Calculated properties

Calculations on Y/Al co-doped SrTiO3 perovskite (1 Y replacing Sr and 1 Al replacing Ti per 8 f.u.) (single SQS, relaxed to zero stress) with GGA-PBEsol (remark: not checked against measurements) yield a total energy minus the combined energy of 0.875 SrTiO3 and 0.125 YAlO3, each in the perovskite structure of 92.1 meV per formula unit.